First-principles data

Crystal	Space group	System	Theory	Remark	Result
hexagonal wurtzite Al0.75Sc0.25N having Mg on 6.25% of its cation sites and compensating vacancies on 2.08% of its N sites	-	stress-free, one quasi-random Al33Sc12Mg3N47 cell	r2SCAN+rVV10	this method missed its lab check	piezoelectric coupling coefficient kt^2 19.1 %
amorphous indium gallium zinc oxide with an atomic ratio of In:Ga:Zn = 1:3:2	-	O atom (bonded to 3 Ga; 3.12 Å from the defect) at interstitial H (charge -1; as a hydroxyl; nearest metals Ga at 2.4 Å, Zn at 2.7 Å, Ga at 2.9 Å, In at 3.1 Å and In at 3.2 Å)	DFT-r2SCAN	such values missed their lab check; a learned potential made the glass; metals trap two of the electrons, and in HSE06 such forms are almost never as stable as charge +1; includes a lasting rearrangement of the glass	¹⁷O quadrupole coupling C_Q (eQV_zz/h) 6.25 MHz; quadrupolar asymmetry 0.16
amorphous indium gallium zinc oxide with an atomic ratio of In:Ga:Zn = 2:1:2	-	Zn atom (bonded to 5 O; to 6 O without the defect; 2.81 Å from the defect) at interstitial H (charge +1; as a hydroxyl; nearest metals In at 2.5 Å, In at 2.7 Å, In at 2.8 Å, Zn at 2.8 Å and In at 2.9 Å)	HSE06 on r2SCAN geometries	such values missed their lab check; a learned potential made the glass; includes a lasting rearrangement of the glass	C_Q (e²qQ/h) of ⁶⁷Zn -32.2 MHz
(43-72) twin boundary in hexagonal close-packed ruthenium	-	-	DFT-r2SCAN	this method missed its lab check	grain boundary energy per unit area 2.112 J/m²; excess volume per unit area 0.31 Å
reaction Ta(N(CH3)2)5(NH3)* → Ta(N(CH3)2)5* + NH3* on N-terminated ε-TaN(10-11)	-	-	harmonic transition-state theory on RPBE//rev-vdW-DF2	-	log10 of the rate constant of the forward reaction in s⁻¹ at 200 °C 13.0; log10 of the rate constant of the forward reaction in s⁻¹ at 300 °C 13.1; log10 of the rate constant of the forward reaction in s⁻¹ at 400 °C 13.1; log10 of the reverse reaction rate per site in s⁻¹ at unit coverages and 300 °C -8.8
silicon	Fd-3m	ordered alloy with Se on 1 of 16 Si sites, neutral Si15Se cell of symmetry F-43m, in shear on (111) along [11-2], other stresses relaxed	DFT-r2SCAN	-	normal strain εn across the shear plane at γ = 1.4% 0.0 %; normal strain εn across the shear plane at γ = 3.5% 0.1 %; normal strain εn across the shear plane at γ = 7% 0.3 %; normal strain εn across the shear plane at γ = 10.5% 0.5 %; normal strain εn across the shear plane at γ = 14% 0.7 %; normal strain εn across the shear plane at γ = 17.5% 0.8 %
gas-phase reaction InCl2(OtBu) → InCl2(OH) + Me2C=CH2	-	-	ωB97M(2)//PBE0-D3(BJ)	not checked against measurements	Δ‡H at 298 K (one step) 231.2 kJ mol⁻¹
ZrCl4 adsorbate on an unpassivated Si0.5Ge0.5(100) substrate, p(2×2) buckled-dimer reconstruction	-	coverage 0.82 per nm², intact	HSE06-D3//r2SCAN+rVV10	the same calculation in r2SCAN+rVV10 missed its lab check; one random arrangement of the alloy	ΔE_ads (negative means binding) -1.76 eV
tetragonal Ti2Ga3	P4/m	r2SCAN structure	DFT-PBEsol	-	product of bulk resistivity and electron mean free path for current along a, with constant mean free path 14.2 ×10⁻¹⁶ Ω m²; ρλ along the c axis at constant λ 19.2 ×10⁻¹⁶ Ω m²; resistivity-mean free path product ρλ in the constant-λ approximation (from the orientationally averaged conductivity) 15.6 ×10⁻¹⁶ Ω m²
gas-phase dissociative electron attachment e⁻ + AlBr3(NCMe) → AlBr2(NCMe) + Br⁻	-	NCMe: acetonitrile	r2SCAN-D4//ωB97X-D3(BJ)	not checked against measurements	0 K thermochemical threshold energy 1.10 eV
gas-phase dissociative ionization e⁻ + ZrCpBr3 → ZrCpBr2⁺ + Br + 2 e⁻	-	-	ωB97M-V//ωB97X-D3(BJ)	not checked against measurements	0 K thermochemical threshold energy 10.81 eV
first intermediate in the aqueous cleavage of the Si-N bond of Si(NH2)F2-NHSiH3 (a cluster model of silicon nitride) by water	-	3 further explicit waters, in pure water, associative path; at this point: adduct	B3LYP-D4/C-PCM	-	Si–N distance to the leaving group 1.722 Å; interatomic distance between Si and O in the new bond 1.922 Å; bond angle between the newly attached and departing groups 91 deg
Ru-site vacancy at the Al-terminated surface of the Os2Al3-type Ru2Al3(001) slab	-	ideal cut, lowest-energy termination	RPBE	not checked against measurements; uses lower magnetic states in which it wasn't relaxed	ΔEf^eff vs. stoichiometric bulk at 300 °C 1.38 eV
hydroxylated (-111) surface of monoclinic HfO2 with 2.3 terminal and 2.3 bridging OH groups per nm²	-	C atom (in C3H9HfO3; bonded to 3 H and O; one of 3 alike) of the adsorbed product of the step O-H* + Hf(OMe)4 → O-Hf(OMe)3* + MeOH, coverage 0.76 per nm²	HSE06 ΔSCF on r2SCAN+rVV10 geometries	not checked against measurements; the product may have lower forms	shift in carbon 1s binding energy from that of C bonded to 3 H and O in vapor-phase hafnium tetramethoxide 0.01 eV
gas-phase reaction SiH3(SiMe3) → SiH2 + SiHMe3	-	-	transition-state theory on PBE0-D3(BJ)//ωB97M-V	not checked against measurements; the saddle lies below the separated products	common logarithm of the unimolecular rate coefficient in the high-pressure limit (s⁻¹), 200 °C -9.2; common logarithm of the unimolecular rate coefficient in the high-pressure limit (s⁻¹), 300 °C -4.5; common logarithm of the unimolecular rate coefficient in the high-pressure limit (s⁻¹), 400 °C -1.3
interstitial H in amorphous In-Ga-Zn-O with an In:Ga:Zn atomic ratio of 3:1:1	-	168-atom sample no. 1	DD-PBE0 + transition-state theory with r2SCAN prefactors	a learned potential made the glass; the activation energy is too high, to judge by measurements	log₁₀ Dq (cm² s⁻¹), q = +1, at 100 °C -18.2; log₁₀ Dq (cm² s⁻¹), q = +1, at 200 °C -14.6; log₁₀ Dq (cm² s⁻¹), q = +1, at 300 °C -12.3; log₁₀ Dq (cm² s⁻¹), q = +1, at 400 °C -10.7
orthorhombic Pca2₁ ZrO2	-	(001) film at -3% biaxial strain, lowest unconstrained path found for polarization reversal in 32 formula units	DFT-r2SCAN	not checked against measurements; the path passes a structure below both polar states	ferroelectric switching energy barrier 30.4 meV per formula unit
adsorbed cyclo[CH(SiCl2)CHCHCHCH] on the Si-terminated IrSi(011) surface (axes b < a < c)	-	-	rev-vdW-DF2	this method missed its lab check	formation energy relative to HCl(g), SiH4(g), CH4(g) and H2(g) 1.27 eV
bare CoSi2(111), ending in a Si-Co-Si trilayer	-	N atom (bonded to N and O) of intact adsorbed N2O, coverage 0.91 per nm²	r2SCAN+rVV10	at best metastable, as a reacted form is lower	interatomic distance between bonded N atoms 1.25 Å; interatomic distance between bonded N and O atoms 1.37 Å; vertical distance above the highest heavy atom of the adsorbate-free surface 1.9 Å
*CH2NCH → *CHNCH + *H on t-MoSi2(112) (tetragonal phase, Si-terminated)	-	-	RPBE//rev-vdW-DF2	the surface itself rearranges; the barrier may be too low, as DFT didn't follow the whole path	reaction barrier measured from the adsorbed reactant 1.55 eV
hydrogenated amorphous carbon (a-C:H) with 36% H (modelled as C96H54)	-	one Ne atom, at one cell's bottleneck, centred 1.65 Å from the nearest atom of the undisturbed glass, closest contact Ne to H 1.85 Å	transition-state theory on r2SCAN+rVV10	not checked against measurements; the glass is a bond-switching model; uncertain by an order of magnitude or more; a real film may be far more permeable	log10 permeability coefficient (mol m⁻¹ s⁻¹ Pa⁻¹) for that cell at 25 °C, dilute gas -27.6; log10 permeability coefficient (mol m⁻¹ s⁻¹ Pa⁻¹) for that cell at 200 °C, dilute gas -22.6; log10 permeability coefficient (mol m⁻¹ s⁻¹ Pa⁻¹) for that cell at 400 °C, dilute gas -20.0
surface reaction Al(Me-amd)Cl2(ads) → Al(Me-amd)Cl(ads) + Cl(ads) on NiAl(110) with Al/Ni termination	-	Me-amd: N,N'-dimethylacetamidinate	RPBE//rev-vdW-DF2	the saddle has no imaginary mode on a rigid slab; close to its periodic image, so may depend on the cell's size; DFT didn't follow the whole path; the reactant is unbound in this method, so this means little; the top lies below the separated reactants or products	reaction barrier measured from the adsorbed reactant 0.13 eV
(101) surface of α-cristobalite SiO2 with a single-silanol density of 4.9 nm⁻²	-	Hf atom (in C7H11HfO2; bonded to 2 O and 5 C, and to O of the surface) of the adsorbed product of the step O-Hf(MeCp)2(OMe)* + H2O → O-Hf(MeCp)(OH)(OMe)* + MeCpH (earlier: Hf(MeCp)2Me(OMe) binds at O-H and loses Me as CH4), coverage 0.61 per nm²	PBEsol ΔSCF on r2SCAN+rVV10 geometries	its lab check passed, but had no case like this; its calibration, in a metal, may not carry over; the product may have lower forms; less sure for a transition metal in a compound	Hf 4f7/2 core ionization energy (relative to the vacuum level of the surface with no adsorbate, calibrated using one experimental peak) 21.82 eV
Cl substituting for Si at the coincidence interface of B20 CoSi(001) with Ti(0001)	-	substituting on the most open Si site, one solute atom per 1.15 nm², matched at 6:15 surface cells, rotated by 0°, Ti strained by 3.4% and -0.5%	DFT-r2SCAN	not checked against measurements; an idealized interface, with no sites tried inside the Ti; the partner has distorted; a lower structure may exist; a lower, rearranged form isn't counted; the host has moments that may be an artifact; the interface was relaxed in a higher electronic state; the solute relaxes over 1 Å off that site	segregation energy E_seg (zero: solute substituting in bulk CoSi, negative: bound) -2.95 eV